DFT results

Within PET-MAD-S 1.6 (machine-learned potential), BaZnGa₂Cd (I4̄m2) is found to have a Voigt–Reuss–Hill shear modulus of 27.86 GPa, a Young's modulus E in the Hill approximation of 69.98 GPa, a single-crystal elastic constant C11 of 84.48 GPa, a single-crystal elastic constant C12 of 19.12 GPa, a single-crystal elastic constant C13 of 38.44 GPa and a single-crystal elastic constant C33 of 69.36 GPa. PtCd₈ (I4/mmm) was studied in GGA-PBEsol, where its volume per atom equals 19.4 Å^3/atom.